{"compound": "orthorhombic Mg6S5Se", "space_group": "C222", "method": "TPSS", "effective mass of electrons [m_0]": 0.26}
{"compound": "cubic InPd", "space_group": "P213", "system": "(001) face, 10.4 Å slab", "method": "r2SCAN+D3(BJ)-ATM", "WF [eV]": 4.35}
{"compound": "LaRuNiAs2", "space_group": "P4/nmm", "system": "(100) surface, 8.5 Å film", "method": "BEEF-vdW", "theoretical band gap [eV]": 0.00}
{"compound": "Ta2V3Mo", "space_group": "R-3m", "system": "Cr substituting for V, 1 in 12", "method": "rMS-RPBEl", "remark": "doubtful: it includes the strain energy of another functional's geometry", "substitution energy E_sub [eV]": 0.18}